We ran PET-OMat-S (machine-learned potential) on Li₆CoPb₂ intermetallic [P6̄2m] and found that its shear modulus (Hill average) is 14.11 GPa, its Young's modulus (Hill average) is 37.03 GPa, its elastic constant C11 is 54.16 GPa, its elastic constant C12 is 22.20 GPa, its elastic constant C13 is 2.55 GPa and its elastic constant C33 is 148.3 GPa.